DFT results

With r2SCAN, we obtain for the A15 Nb₃Ga (100) surface (outermost layer Nb₂Ga, subsurface Nb) a work function of 4.14 eV.
Calculations on the hexagonal Yb₂Sn (0001) surface (P6₃/mmc) (outermost layer Yb, subsurface YbSn) with r2SCAN yield a work function of 2.25 eV.